Q: What does r2SCAN+rVV10 give for Ag replacing Cu (Ag_Cu) in CuF2O3W [P2_1/m] (on 1 of 4 sublattice sites)?
A: The net spin moment of the cell is 4 μB and the largest spin moment on one atom is 0.775 μB.

Q: What does DFT-PBEsol give for the CrNi4(110) surface [I4/m] (11.7-Å-thick slab)?
A: The surface energy is 3.03 J/m2.

Task: estimate the HSEsol+SOC result for the In2O5Zn2(11-20) surface [R3m] (5.2-Å-thick slab).
Answer: electron affinity 4.13 eV

Task: estimate the DFT-HSE06 result for Mg2Se4SnZn [I-42m].
Answer: volume 28.0 Å³/atom